DFT results

Q: What does SevenNet-0 (machine-learned potential) give for Al$_2$NP [P3m1, trigonal]?
A: The c$_{44}$ is 40.37 GPa, the ν$_{VRH}$ is 0.329, the calculated Vickers hardness (empirical relation) is 5.257 GPa, the longitudinal acoustic velocity (polycrystalline average) is 7.037 km s⁻¹, the S-wave velocity of the polycrystalline material is 3.554 km s⁻¹ and the θ$_D$^el is 482.1 K.

Q: What does GFN1-xTB (tight binding) give for Bi$_6$LiSe$_8$ [R-3, rhombohedral]?
A: The c$_{44}$ is 6.69 GPa, the ν$_{VRH}$ is 0.373, the longitudinal acoustic velocity (polycrystalline average) is 3.197 km s⁻¹, the S-wave velocity of the polycrystalline material is 1.441 km s⁻¹ and the θ$_D$^el is 165.6 K.

Q: What does PBEsol give for B1 hafnium nitride?
A: The c$_{44}$ is 123.5 GPa, the ν$_{VRH}$ is 0.257, the longitudinal acoustic velocity (polycrystalline average) is 6.074 km s⁻¹, the S-wave velocity of the polycrystalline material is 3.475 km s⁻¹ and the θ$_D$^el is 512.0 K.
In experiments on it, the C44 is 150 GPa (rock salt), the Poisson's ratio is 0.25 (cubic) and the Debye temperature is 421 K (B1, calorimetric, computed per mole of metal atoms only, low-temperature specific heat).

Q: What does CHGNet 0.3.0 (machine-learned potential) give for CaAl2Si2-type BaCd2As2 [P-3m1]?
A: The c$_{44}$ is 5.98 GPa, the ν$_{VRH}$ is 0.439, the longitudinal acoustic velocity (polycrystalline average) is 2.552 km s⁻¹, the S-wave velocity of the polycrystalline material is 0.839 km s⁻¹ and the θ$_D$^el is 92.67 K.

Task: estimate the CHGNet 0.3.0 (machine-learned potential) result for wurtzite BP [P63mc].
Answer: c$_{44}$ 18.67 GPa, ν$_{VRH}$ 0.415, calculated Vickers hardness (empirical relation) 4.122 GPa, longitudinal acoustic velocity (polycrystalline average) 7.960 km s⁻¹, S-wave velocity of the polycrystalline material 3.033 km s⁻¹ and θ$_D$^el 451.3 K
Experimentally, BP (F-43m) has a Poisson's ratio of 0.19 and a Debye temperature of 985 K. Experimentally, BP (sphalerite, F-43m) has a microindentation hardness of 32 GPa (100 g load).

Q: What does PET-OMAD-S (machine-learned potential) give for TaBaTe$_3$ [P6$_3$/mmc, hexagonal]?
A: The c$_{44}$ is 8.10 GPa.

Q: What does r²SCAN give for HgY [Pm-3m, cubic]?
A: The c$_{44}$ is 41.29 GPa, the ν$_{VRH}$ is 0.312, the longitudinal acoustic velocity (polycrystalline average) is 3.501 km s⁻¹, the S-wave velocity of the polycrystalline material is 1.828 km s⁻¹ and the θ$_D$^el is 207.0 K.

Q: What does PET-OMat-S (machine-learned potential) give for Cu$_4$Ag$_2$Ni [I4mm, tetragonal]?
A: The c$_{44}$ is 65.20 GPa.

Q: What does PBEsol give for MnHf [Pm-3m, cubic]?
A: The c$_{44}$ is 57.46 GPa, the largest atomic spin magnetic moment is 0.873 Bohr magnetons, the S-wave velocity of the polycrystalline material is 2.365 km s⁻¹ and the θ$_D$^el is 316.9 K.

Q: What does SevenNet-0+D3(BJ) (machine-learned potential) give for Sc2Cl3Br3 [R3]?
A: The c$_{44}$ is 3.42 GPa and the ν$_{VRH}$ is 0.245.

Task: estimate the vdW-DF result for LiPdIn2 [Fm-3m].
Answer: c$_{44}$ 33.68 GPa, ν$_{VRH}$ 0.345, longitudinal acoustic velocity (polycrystalline average) 3.260 km s⁻¹, S-wave velocity of the polycrystalline material 1.584 km s⁻¹ and θ$_D$^el 195.7 K

Q: What does MACE-MPA-0 (machine-learned potential) give for HgCdSTe [R3m, rhombohedral]?
A: The c$_{44}$ is 11.30 GPa, the ν$_{VRH}$ is 0.343, the longitudinal acoustic velocity (polycrystalline average) is 2.991 km s⁻¹, the S-wave velocity of the polycrystalline material is 1.461 km s⁻¹ and the θ$_D$^el is 154.1 K.

Task: estimate the SevenNet-l3i5+D3(BJ) (machine-learned potential) result for YSc2In2N5 [R3m].
Answer: c$_{44}$ 96.16 GPa

Task: estimate the MACE-MPA-0+D3(BJ) (machine-learned potential) result for PbMgO$_2$ [P4mm, tetragonal].
Answer: c$_{44}$ 6.69 GPa and ν$_{VRH}$ 0.304

Task: estimate the PET-OMat-S (machine-learned potential) result for BaK$_3$Se$_2$Br [P4/mmm, tetragonal].
Answer: c$_{44}$ 3.87 GPa, ν$_{VRH}$ 0.314, longitudinal acoustic velocity (polycrystalline average) 3.357 km s⁻¹, S-wave velocity of the polycrystalline material 1.749 km s⁻¹ and θ$_D$^el 168.2 K

Q: What does PET-OMat-S (machine-learned potential) give for AlVN2H [P-6m2]?
A: The c$_{44}$ is 37.18 GPa.

Task: estimate the Stillinger-Weber (force field) result for CdHgSeTe [P3m1].
Answer: c$_{44}$ 17.77 GPa, ν$_{VRH}$ 0.317, longitudinal acoustic velocity (polycrystalline average) 3.226 km s⁻¹, S-wave velocity of the polycrystalline material 1.671 km s⁻¹ and θ$_D$^el 177.5 K

Q: What does MACE-MPA-0 (machine-learned potential) give for TiMoN$_2$ [P4/mmm, tetragonal]?
A: The c$_{44}$ is 38.73 GPa, the ν$_{VRH}$ is 0.370, the longitudinal acoustic velocity (polycrystalline average) is 7.282 km s⁻¹, the S-wave velocity of the polycrystalline material is 3.307 km s⁻¹ and the θ$_D$^el is 518.9 K.

Q: What does SevenNet-l3i5 (machine-learned potential) give for Sr$_2$H$_2$ClBr [P4mm, tetragonal]?
A: The c$_{44}$ is 20.60 GPa.

Task: estimate the MACE-MPA-0 (machine-learned potential) result for VHfCSi [R3m, rhombohedral].
Answer: c$_{44}$ 52.42 GPa, ν$_{VRH}$ 0.309, longitudinal acoustic velocity (polycrystalline average) 5.104 km s⁻¹, S-wave velocity of the polycrystalline material 2.681 km s⁻¹ and θ$_D$^el 372.9 K

Q: What does PET-OMAD-S (machine-learned potential) give for Nb3CN [R3m]?
A: The c$_{44}$ is 56.50 GPa, the ν$_{VRH}$ is 0.352, the longitudinal acoustic velocity (polycrystalline average) is 6.389 km s⁻¹, the S-wave velocity of the polycrystalline material is 3.056 km s⁻¹ and the θ$_D$^el is 441.3 K.

Task: estimate the r²SCAN result for Sn$_2$Ir [Fm-3m, cubic].
Answer: c$_{44}$ 34.19 GPa, ν$_{VRH}$ 0.370, longitudinal acoustic velocity (polycrystalline average) 4.013 km s⁻¹, S-wave velocity of the polycrystalline material 1.823 km s⁻¹ and θ$_D$^el 220.1 K

Task: estimate the r²SCAN result for SnC (tin carbide) [F-43m, cubic] (constrained to the TiC lattice).
Answer: c$_{44}$ 140.2 GPa, ν$_{VRH}$ 0.365, longitudinal acoustic velocity (polycrystalline average) 7.232 km s⁻¹, S-wave velocity of the polycrystalline material 3.330 km s⁻¹ and θ$_D$^el 473.0 K

Q: What does MACE-MPA-0+D3(BJ) (machine-learned potential) give for ordered Hg$_{0.5}$Zn$_{0.5}$Se [P3m1, trigonal]?
A: The c$_{44}$ is 11.84 GPa.